Crystal & Space group & Theory & Result \\
\hline
D019 GaTi₃ & - & DFT-PBEsol & ω_log 21.9 meV; λ × mean-squared phonon energy 147 meV² \\
In₅IrLa & P4/mmm & DFT-PBEsol & ω_log 10.9 meV; λ × mean-squared phonon energy 43 meV² \\
MgLa₅ & R32 & DFT-PBEsol & ω_log 6.3 meV; intrinsic London penetration depth 123 nm; clean-limit coherence length 25 nm; spread of SC gap Δ(k) over the FS 21 %; λ × mean-squared phonon energy 64 meV² \\
PbAgNa₂ & F-43m & DFT-PBEsol & ω_log 6.7 meV; intrinsic London penetration depth 49 nm; clean-limit coherence length 5582 nm; λ × mean-squared phonon energy 32 meV² \\
AcNiSn2 & Cmcm & DFT-PBEsol & ω_log 10.2 meV; λ × mean-squared phonon energy 54 meV² \\
IrYP & I4₁md & DFT-PBEsol & ω_log 10.7 meV; intrinsic London penetration depth 71 nm; clean-limit coherence length 71 nm; spread of SC gap Δ(k) over the FS 65 %; λ × mean-squared phonon energy 229 meV² \\
Tl₂LuLi & Fm-3m & DFT-PBEsol & ω_log 8.1 meV; λ × mean-squared phonon energy 37 meV² \\
Ti₅AlC₃H & P3m1 & DFT-r2SCAN & ω_log 38.2 meV; r2SCAN London penetration depth λ_L in the clean limit 72 nm; ξ_clean (r²SCAN) 526 nm; r2SCAN-calculated λ × mean-squared phonon energy 1065 meV² \\
Be₄ThLaSi₄ & P4/mmm & DFT-PBEsol & ω_log 19.8 meV; intrinsic London penetration depth 52 nm; clean-limit coherence length 163 nm; spread of SC gap Δ(k) over the FS 59 %; λ × mean-squared phonon energy 546 meV² \\
Bi₂MoZr₆ & P-62m & DFT-PBEsol & ω_log 13.0 meV; intrinsic London penetration depth 99 nm; clean-limit coherence length 218 nm; spread of SC gap Δ(k) over the FS 36 %; λ × mean-squared phonon energy 122 meV² \\
NaRa7Pt & I4mm & DFT-PBEsol & ω_log 3.8 meV; λ × mean-squared phonon energy 7 meV² \\
Cu₂SbS₄ & P-3m1 & DFT-PBEsol & ω_log 13.8 meV; intrinsic London penetration depth 99 nm; clean-limit coherence length 284 nm; spread of SC gap Δ(k) over the FS 134 %; λ × mean-squared phonon energy 175 meV² \\
BeZrB & P-6m2 & DFT-r2SCAN & ω_log 37.0 meV; r2SCAN London penetration depth λ_L in the clean limit 42 nm; ξ_clean (r²SCAN) 768 nm; r2SCAN-calculated λ × mean-squared phonon energy 916 meV² \\
AuMoZr₂ & P4/mmm & DFT-PBEsol & ω_log 13.0 meV; intrinsic London penetration depth 52 nm; clean-limit coherence length 255 nm; spread of SC gap Δ(k) over the FS 68 %; λ × mean-squared phonon energy 154 meV² \\
Pd₂BaAs₄ & I4/mmm & DFT-PBEsol & ω_log 6.3 meV; intrinsic London penetration depth 82 nm; clean-limit coherence length 287 nm; spread of SC gap Δ(k) over the FS 70 %; λ × mean-squared phonon energy 93 meV² \\
Tl₂LaCa & Fm-3m & DFT-PBEsol & ω_log 6.7 meV; intrinsic London penetration depth 52 nm; clean-limit coherence length 229 nm; spread of SC gap Δ(k) over the FS 12 %; λ × mean-squared phonon energy 54 meV² \\